H₂O(ads) on Ir(211) with an initial acetylacetonate coverage of 1.6 per nm² (1.82 nm² cell, acac: acetylacetonate) was studied in rev-vdW-DF2 (remark: the layer rearranges into a lower form than its reference; the search may have missed a lower arrangement of the layer), where its minimum adsorbate–surface O–Ir distance equals 2.28 Å and its O–H bond length in the adsorbate equals 0.99 Å.